Calculated properties

| Compound | Symmetry | Theory | Mean linear thermal expansion at 300 K [ppm/K] | Mean linear thermal expansion from 300 to 1000 K [ppm/K] | Fully quasi harmonic thermal expansion at 300 K [ppm/K] | Mean Gruneisen parameter at 300 K | Thermal pressure at 300 K [MPa/K] | Zero point swelling [% of volume] |
|---|---|---|---|---|---|---|---|---|
| strontium germanate | Pm-3m | DFT-r2SCAN | 11.7 | 13.5 | 12.6 | 2.17 | 6.5 | 0.97 |
| MgZn7O8 | P3m1 | DFT-r2SCAN | 4.0 | 5.6 | 4.1 | 0.62 | 1.7 | 0.73 |
| marcasite-type ruthenium diarsenide | - | DFT-r2SCAN | 6.6 | 7.1 | 6.8 | 1.40 | 3.1 | 0.35 |
| Zn2PN3 | Cmc21 | DFT-r2SCAN | 5.1 | 6.7 | 5.2 | 1.10 | 2.9 | 0.78 |